At the r2SCAN+rVV10 level, C13H12Cl2N4OPb (No. 2) shows a hole mass along an axis tilted 5° from [101] of 2.2 mₑ, a hole mass along an axis tilted 14° from [10−1] of 5.4 mₑ and a hole effective mass mh* at 4° from the b* axis of 44 mₑ.

At the DFT (r2SCAN) level, BaIn5 (No. 191) shows an intensity reflection coefficient at 450 nm of 73 %, an intensity reflection coefficient at 550 nm of 75 %, an intensity reflection coefficient at 633 nm of 74 % and an intensity reflection coefficient at 650 nm of 75 %.

According to DFT (r2SCAN), Cu2ZrSe2S (No. 12) has an E_form of -0.93 eV atom⁻¹.

According to DFT (r2SCAN), CaRhN (No. 123) has an unscreened Drude plasma energy of 5.96 eV, a smallest principal value of unscreened ħω_p of 2.59 eV, a lowest plasmon frequency of 4.41 eV, a width Δ(ħω) of the transparency band above the plasmon of 0.00 eV, a plasmonic quality factor −ε1/ε2 at 633 nm of 0.44 and a total solar absorptance of an opaque surface of 41 %.

At the r2SCAN+rVV10 level, YPSe2S2 (No. 2) shows an in-plane conduction-band effective mass of 0.61 mₑ, an electron density-of-states effective mass of 1.7 mₑ, an effective density of states in the conduction band at 300 K of 5.7e+19 cm^-3, a CB1–CB2 separation of 0.59 eV, an effective mass of a hole (m*h) of 1.2 mₑ and an in-plane hole mass of 0.93 mₑ.

At the DFT (r2SCAN) level, Mg3AgIn (No. 221) shows a DOS(EF) of 0.29 per eV per atom.

According to DFT (r2SCAN), La8CoNi2Ru (No. 10) has a real part of the relative permittivity at 633 nm of 1.2 and an imaginary part of the dielectric function at 633 nm of 19.

According to DFT (r2SCAN), CsW2O2F9 (No. 13) has a calculated Eg (direct) of 5.01 eV and a calculated Eg^SOC of 4.95 eV.

At the DFT (r2SCAN) level, BaCa3Cu (Pm-3m) shows a μ_Ba of 0.14 μB.

At the DFT (r2SCAN) level, Mn9Fe4Ga11 (No. 65) shows a manganese 3d occupation number per atom of 5.7, a mean energy of the filled manganese 3d states measured from the Fermi level of -2.72 eV, an iron 3d occupation number per atom of 6.8, a mean energy of the filled iron 3d states measured from the Fermi level of -2.71 eV, a gallium 4s occupation number per atom of 1.1 and a mean energy of the filled gallium 4s states measured from the Fermi level of -7.44 eV.

At the r2SCAN+rVV10 level, La2PdAgSb4 (No. 115) shows an E_form of -0.90 eV atom⁻¹.

According to DFT (r2SCAN), Ru2Ir (No. 8) has a wavelength of the dip in R(λ) of 670 nm and a R_min at the reflectivity dip of 65 %.

According to DFT (r2SCAN), YZr2Ga2 (No. 127) has an Y 4d PDOS at EF (states/eV/Y atom) of 1.05, a Zr 4d PDOS at EF (states/eV/Zr atom) of 1.13, a Ga 4s PDOS at EF (states/eV/Ga atom) of 0.007 and a Ga 4p PDOS at EF (states/eV/Ga atom) of 0.18.

At the r2SCAN+rVV10 level, CsRbAgSb (Ama2) shows a Vzz at the Cs nucleus of -4.84 ×10²¹ V/m², a Cs quadrupolar asymmetry parameter ηQ of 0.21, a Cs NQCC (absolute value) of 0.401 MHz, a frequency of the uppermost Cs NQR line of 0.086 MHz, a Vzz at the Rb nucleus of -2.21 ×10²¹ V/m² and a Rb quadrupolar asymmetry parameter ηQ of 0.25.

At the DFT (r2SCAN) level, CrRh3As4 (Pm) shows a chromium 3d occupation number per atom of 5.1, a mean energy of the filled chromium 3d states measured from the Fermi level of -2.33 eV, a rhodium 4d occupation number per atom of 8.2, a mean energy of the filled rhodium 4d states measured from the Fermi level of -3.28 eV, an arsenic 4s occupation number per atom of 1.6 and a mean energy of the filled arsenic 4s states measured from the Fermi level of -12.12 eV.

At the r2SCAN+rVV10 shifted to the HSE06 gap level, C8H15ClN4O3 (P-1) shows a direct absorption edge (α = 1 μm⁻¹) of 3.35 eV, a calculated offset of the absorption onset above the band gap of 0.08 eV, a direct absorption edge (α = 10 μm⁻¹) of 3.35 eV, an α_dir(589 nm) of 0.00 per μm and a photovoltaic efficiency limit of a 0.5 μm film from direct optical transitions of 1.9 %.

At the DFT (r2SCAN) level, Bi3PtO7 (No. 20) shows a Drude plasma frequency of 1.71 eV, a Fermi-surface rms average of vF of 2.30 ×10⁵ m/s, a λ × ρ0 of 40.1 ×10⁻¹⁶ Ω m², a minimum plasma frequency of 1.19 eV, a largest intraband plasma frequency of 2.03 eV and a ρλ along the most favorable axis of 26.5 ×10⁻¹⁶ Ω m².

At the DFT (r2SCAN) level, LaAg5Al7 (Imm2) shows a DOS(EF) of 0.25 per eV per atom.

At the DFT (r2SCAN) level, La4CoInBi (No. 63) shows an optical absorption per unit volume of a small spherical particle in water between 400 and 700 nm of 17 μm²/μm³ and an optical absorption per unit volume of a small spherical particle in water between 700 and 1350 nm of 7.0 μm²/μm³.

At the DFT (r2SCAN) level, SrMg9Zn3 (No. 12) shows an imaginary part of the interband dielectric function at 0.5 eV of 140, an imaginary part of the interband dielectric function at 0.75 eV of 76, an imaginary part of the interband dielectric function at 1 eV of 57, an imaginary part of the interband dielectric function at 1.25 eV of 45, an imaginary part of the interband dielectric function at 1.5 eV of 32 and an imaginary part of the interband dielectric function at 2 eV of 17.

According to DFT (r2SCAN), ScZrCo (No. 36) has a Vzz at the Sc nucleus of -1.73 ×10²¹ V/m², a Sc quadrupolar asymmetry parameter ηQ of 0.94, a Sc NQCC (absolute value) of 9.23 MHz, a frequency of the uppermost Sc NQR line of 1.79 MHz, a Vzz at the Zr nucleus of 7.78 ×10²¹ V/m² and a Zr quadrupolar asymmetry parameter ηQ of 0.37.

At the DFT (r2SCAN) level, CaAu3Ge (No. 107) shows a ρλ along the worst axis of 15.1 ×10⁻¹⁶ Ω m².

At the DFT (r2SCAN) level, Mg2TiIn4 (No. 139) shows an unscreened Drude plasma energy of 4.78 eV, a lowest plasmon frequency of 12.16 eV, a plasmonic quality factor −ε1/ε2 at 633 nm of 0.04, a total solar absorptance of an opaque surface of 38 %, a daylight transmittance of a 10 nm film of 13 % and a width of the hyperbolic frequency range of 0.00 eV.

According to DFT (r2SCAN), YCoSiN (No. 129) has a nitrogen 2p occupation number per atom of 4.2 and a mean energy of the filled nitrogen 2p states measured from the Fermi level of -4.17 eV.